Simulation summary

Crystal  Case  Method  Remark  Anisotropic hf constant b(¹⁸¹Ta) (defined by A∥ = a + 2b) [MHz]
monoclinic hafnium(IV) oxide  substitutional Al on the Hf site paired with substitutional Ta on the Hf site, charge +1, spin 1/2, about C1 symmetry, nucleus: Ta with 7 O at 1.95 to 2.24 Å, part of the defect, 4.04 Å from the atom with the most spin  DD-PBE0 on HSE06 geometries  transition-metal guests' couplings missed their lab check; a lower, rearranged state exists; the isotropic part lacks core polarization  0.28